First-principles data

According to RPBE, diffusion of the F interstitial or interstitialcy along the (11-22) twin boundary in WC-type TaN (remark: not checked against measurements) has a segregation energy from the same defect in bulk TaN (negative if bound) of -4.51 eV.